{"formula": "uncovered cubic TaN(100) in a distorted form", "case": "reaction Ru(EtCp)2 → C14H17Ru* + H* (by C-H scission, on the surface's metal atoms; Ru(EtCp)2 = bis(ethylcyclopentadienyl)ruthenium), in-plane cell area 1.54 nm²", "xc": "r2SCAN+rVV10", "remark": "a structure isn't fully relaxed; the ideal slab's distortion is peculiar to this cell", "Bader charge on the reacting C atom in the transition state [e]": -0.31, "Bader charge on the reacting H atom in the transition state [e]": -0.07}
{"formula": "clean ruthenium (0001) surface", "case": "reaction C2H5S2* → C2H4 + HS* + S* at a full inhibitor layer of 1,2-ethanedithiol (bound by ethanedithiol → C2H5S2* + ½ H2; 3.2 per nm²), in-plane cell area 1.57 nm²", "xc": "r2SCAN+rVV10", "Bader charge on the reacting C atom in the transition state [e]": -0.04}
{"formula": "clean cobalt (0001) surface", "case": "reaction CoCp(CO)2 → Co(C5H5)(CO)* + CO* (CoCp(CO)2 = dicarbonyl(cyclopentadienyl)cobalt), in-plane cell area 0.84 nm²", "xc": "r2SCAN+rVV10", "Bader charge on the reacting C atom in the transition state [e]": 0.53}
{"formula": "clean copper (110) surface", "case": "reaction Hf(NMe2)4 → C8H23HfN4* + H* (by C-H scission; Hf(NMe2)4 = tetrakis(dimethylamido)hafnium) at a full inhibitor layer of aniline (bound by aniline → C6H6N* + ½ H2; 3.7 per nm²), in-plane cell area 1.08 nm²", "xc": "r2SCAN+rVV10", "Bader charge on the reacting C atom in the transition state [e]": 0.57, "Bader charge on the reacting H atom in the transition state [e]": -0.27}